Q: What does r2SCAN+rVV10 give for the perovskite modification of SrTiO3 (commensurately strained (110) thin film on BaSnO3, film space group Cc) (remark: not checked against measurements)?
A: The Ti-site ECoN is 4.6, the largest deviation of Ti from its ideal lattice site is 0.26 Å and the largest deviation of O from its ideal lattice site is 0.18 Å.

Q: What does RPBE ΔSCF on r2SCAN+rVV10 geometries give for an O atom (bonded to C; one of 3 alike) of intact adsorbed Mo(CO)6 on pristine RuAl(110) (surface coverage 1.00 nm⁻²) (remark: not checked against measurements; at best metastable, as a reacted form is lower; a charge-transfer final state, so the main line may lie higher)?
A: The O 1s XPS chemical shift (work function of the adsorbate-free surface added) from O bound to C in gas-phase molybdenum hexacarbonyl is -2.52 eV.

Q: What does HSE06 give for Gd- and Nb-codoped o-ZrO2 (Pca2₁), Gd at 12.5% and Nb at 12.5% of the cation sublattice (fully relaxed (zero stress), one Zr24Gd4Nb4O64 SQS realization, single ferroelectric domain, Voigt axes 1 ∥ long lattice vector and 3 ∥ P counted from fluorite) (remark: not checked against measurements; the polar phase is strongly distorted)?
A: The stiffness coefficient C44 is 63 GPa, the stiffness coefficient C55 is 23 GPa and the stiffness coefficient C66 is 68 GPa.

Task: estimate the r2SCAN result for Cl substituting for Ti at the coincidence interface of C54 TiSi2(001) with Ru(0001) (0.79 nm²/solute atom, surface cells 1:3, twist θ = 29.9°, ε(Ru) = 2% and 1.4%, a < b < c) (remark: not checked against measurements; an idealized interface, with no sites tried inside the Ru; the conductor would break within itself first).
Answer: bulk-to-free-surface segregation energy of a substitutional solute, bulk TiSi2 to TiSi2 fracture surface (negative ⇒ segregation favoured) -6.83 eV